Calculated properties

gas-phase dissociative electron attachment e⁻ + PhSH → Ph⁻ + SH, parent molecule: benzenethiol by CCSD(T)//ωB97X-D3(BJ) (remark: not checked against measurements) -> thermochemical threshold at 0 K 2.59 eV